Simulation summary

compound, space group, theory, calculated band gap [eV], lab value
Ga₂In₂ZnO₇, #194, HSE06, 0.0, "Ga2In2ZnO7 (amorphous): band gap 3.3 eV (film, nominal composition from sputtering target)"